Calculated properties

Q: What does r²SCAN on HSE06 geometries give for the aluminum self-interstitial in α-aluminum(III) oxide (space group R-3c, No. 167) (charge +2, spin 1/2, about C3 symmetry, nucleus: O with 4 Al at 1.83 to 2.01 Å, 2.29 Å from the atom with the most spin, mean of 3 alike) (remark: this charge is never the stable one; in a test radical the isotropic part was over 25% off the all-electron value)?
A: The ¹⁷O isotropic hyperfine coupling constant is -184 MHz and the ¹⁷O axial hyperfine parameter b with A∥ = a + 2b is -16.8 MHz.

Q: What does ωB97X-D3(BJ) give for gaseous CuCp(NCMe) (name: (acetonitrile)(cyclopentadienyl)copper)?
A: The zero-point energy is 3.555 eV.

Task: estimate the B3LYP-D4/C-PCM with no outer waters result for aqueous [PbCl4(H2O)]²⁻ (roughly square pyramidal, singlet).
Answer: O–H bond length of the H with the most positive partial charge 0.982 angstrom, zero-point energy correction 69.1 kJ mol⁻¹ and coordination number of lead 5

Task: estimate the rev-vdW-DF2 result for AlMe3 adsorbed on TiN(111), with a full layer of O in the places of the next N (adsorbed as the whole molecule, 1.08 per square nanometre) (remark: not checked against measurements; an idealized termination; counts from the monomer, though the vapour can be largely dimers; at best metastable, as a reacted form is lower in r2SCAN+rVV10; a bond of the surface opens).
Answer: adsorbate binding energy Eb (more negative = stronger binding) -0.91 eV

Task: estimate the r²SCAN+rVV10 result for HfCl4 on clean InP(110) (adsorbed as the whole molecule, 0.68 per square nanometre).
Answer: length of the shortest adsorbate-to-surface Cl-In bond 2.69 angstrom, length of the shortest adsorbate-to-surface Hf-P bond 2.52 angstrom and maximum change in Hf–Cl bond length upon adsorption 0.196 angstrom

Task: estimate the r²SCAN+rVV10 result for a free-standing (110) film of 5 cation layers cut from polar orthorhombic (Pmn21) HfO2 (indexed on a 3.4 × 5.1 × 3.8 Å cell, at -3% biaxial strain, bare) (remark: not checked against measurements).
Answer: in-plane stress σ along the 7.01 Å cell vector (bulk reference at the same strain, + tensile, − compressive) -9.70 GPa, tension-positive in-plane stress of the strain-matched bulk at right angles to the 7.01 Å cell edge -6.64 GPa, magnitude of σxy in the identically strained bulk (x along the 7.01 Å cell edge, y in-plane) 3.03 GPa, in-plane surface stress τ in the direction of the 7.01 Å cell vector (positive in tension) 4.95 N/m, surface stress τ transverse to the 7.01 Å unit-cell edge (τ > 0 tensile) 4.14 N/m and magnitude of the shear component of the surface stress along the 7.01 Å axis 0.75 N/m

Q: What does DD-PBE0 on HSE06 geometries give for nitrogen replacing silicon in zinc blende Si0.5Ge0.5 (an ordered alloy, charge 0, spin 1/2, about Td symmetry, nucleus: Si with 4 Ge at 2.39 to 2.44 Å, 2.44 Å from the atom with the most spin, mean of 12 alike) (remark: rough, as it's sensitive to the k-mesh; the isotropic part lacks core polarization)?
A: The A_iso(²⁹Si) is -5.72 MHz and the anisotropic part b of the silicon-29 hyperfine interaction (where A∥ = a + 2b) is -0.87 MHz.

Task: estimate the r²SCAN+rVV10 result for a bilayer of MoSSe (Se-Mo-S from the bottom) on MoSSe (S-Mo-Se from the bottom) sliding from AbA BcB to AbA CaC stacking (anion positions in capital letters, lowest atomic plane first) (remark: not checked against measurements).
Answer: lattice parameter fixed to that of the isolated monolayer 3.236 angstrom, magnitude of the electrostatic potential step across a lone MoSSe layer on this lattice 0.741 V, change in the electrostatic potential offset (upper vacuum plateau minus lower) 72.1 mV, switchable 2D sheet polarization (half the size of the change in dipole per area normal to the plane) 0.319 pC/m, interlayer binding energy per unit area 21.08 meV/Å² and sliding energy barrier 13.22 meV per unit cell

Q: What does RPBE on rescaled r²SCAN geometries give for a freestanding 1.09-nm-thick (111)-oriented thin film of ruthenium monosilicide (space group Pm-3m, No. 221) (13 atomic layers, symmetric Si termination)?
A: The density of states at the Fermi level is 0.198 states/(eV atom).

Q: What does r²SCAN on r²SCAN+rVV10 geometries give for a Si atom (bonded to 3 C and Cl) of intact adsorbed SiMe3Cl on NiSi(010) (clean surface, Pnma indexing, b = shortest axis) (θ = 0.89 nm⁻²) (remark: the thin slab distorts; the surface is metastable, as it has a lower form; at best metastable, as a reacted form is lower)?
A: The Bader atomic charge q(Si) in the electronic ground state is 2.79 e.

Task: estimate the DFT-r2SCAN result for an O atom (bonded to 3 In; 3.50 Å from the defect) at interstitial H (charge -1; as a hydroxyl; nearest metals Zn at 2.6 Å, In at 2.7 Å, In at 2.8 Å, Zn at 2.9 Å and In at 3.1 Å) in amorphous InZnO_x (In/Zn = 2/1) (remark: such values missed their lab check; a learned potential made the glass; it may ionize in a larger cell; metals trap two of the electrons, and in HSE06 such forms are almost never as stable as charge +1).
Answer: ¹⁷O quadrupole coupling C_Q (eQV_zz/h) 3.37 MHz and electric field gradient asymmetry parameter 0.87

Task: estimate the rev-vdW-DF2 result for the band of the Si-H stretch of SiH bonded to three Si (2 modes per cell) at the reacting site after the step Si2H6(g) → SiH3* + SiH3* (at two bonded surface atoms (bare Ge and bare Ge)) on otherwise H-covered Si(110) (1.3 nm² cell) (remark: the product may have lower forms).
Answer: average length of the bonds undergoing the stretching vibration 1.505 angstrom